Simulation summary

amorphous-phase Ga₂O₃, Ga atom (bonded to 5 O at 1.87 to 2.04 Å), sample 4, generated by quenching, no defect introduced
functional: LAK on r2SCAN geometries
remark: such values missed their lab check; a learned potential made the glass
quadrupole coupling C_Q of ⁷¹Ga: 8.3 MHz

gaseous InMe(NCO)⁻, singlet, anion of: (isocyanato)(methyl)indium
functional: ωB97X-D3(BJ)
zero-point energy: 1.249 eV
lowest harmonic wavenumber: 18 cm-1
highest harmonic wavenumber: 3090 cm-1

bare Ru(0001), reaction HfCp(NMe2)3 → C11H22HfN3* + H* (by C-H scission; HfCp(NMe2)3 = (cyclopentadienyl)tris(dimethylamido)hafnium) at a full inhibitor layer of ethanethiol (bound by EtSH → C2H5S* + ½ H2; 6.3 per nm²), less one molecule per cell,, 1.57 nm² cell, gas at 10 Pa
functional: transition-state theory on r2SCAN+rVV10
remark: not checked against measurements; an unconfirmed saddle; other bonds change too; the inhibitors move aside, over an unknown barrier; with estimated vibrations
log10 of the reverse rate constant in s⁻¹ (250 °C): 6.4

hydroxylated α-Al2O3(0001), with 15.3 bridging OH per nm², ordered monolayer of the silanetriol C10H7F17O3Si (O-H* + R-Si(OH)3 → O-Si(OH)2R* + H2O, R = 1H,1H,2H,2H-perfluorodecyl), 2.56 molecules per nm², 1 per cell
functional: optB88-vdW on rev-vdW-DF2 geometries
remark: this kind of calculation missed its lab check; such changes were mostly too negative; the silanes aren't cross-linked
change in work function on coating (the step in the vacuum level, with no band bending): 0.49 eV

quartz (SiO₂) (P3₂21), complex of a carbon-on-silicon substitution and the copper interstitial, charge +1, C2 symmetry, local vibrational mode: the 3rd highest of 4, in a phonon gap
functional: DFT-r2SCAN
remark: the structure may be metastable in r2SCAN
share of the mode's kinetic energy (on an O 1.43 Å from the defect's C): 0.18
share of the mode's kinetic energy (on an O 1.44 Å from the defect's C): 0.18
share of the mode's kinetic energy (on the defect's C): 0.14
share of the mode's kinetic energy (on an O 1.36 Å from the defect's C, the higher in share of 2 such): 0.14
share of the mode's kinetic energy (on an O 1.36 Å from the defect's C, the lower in share of 2 such): 0.13

zero-bias junction of FE Hf₀.₅Zr₀.₅O₂(001) (Pca2_1) with Ti-terminated TiN(111) on both sides, 8 cation planes thick, ordered alloy, rock-salt TiN strained to fit the film, abrupt single-domain model, polarization counted from cubic fluorite, with 1 O removed for each outermost cation at its top interface
functional: RPBE on r2SCAN+rVV10 geometries
remark: not checked against measurements; an energy is sensitive to spin
energy difference between the polarities (polarized up minus down): -0.02 J/m²

Rh(CH₂CHCH₂)(CO) on Si-terminated MnP-type RhSi(011), axes b < a < c
functional: rev-vdW-DF2
net Bader charge on the adsorbate: -0.82 e
work function change on adsorption (one adsorbate per 1.58 nm²): -0.24 eV
highest harmonic wavenumber of the adsorbate: 3109 cm-1

the gas-phase dissociative ionization e⁻ + Hhfac → CF3C(OH)CC(O)CF3⁺ (rearranged) + H + 2 e⁻, parent molecule: hexafluoroacetylacetone (enol)
functional: PBE0-D3(BJ)//ωB97X-D3(BJ)
thermochemical threshold energy at 0 K: 14.37 eV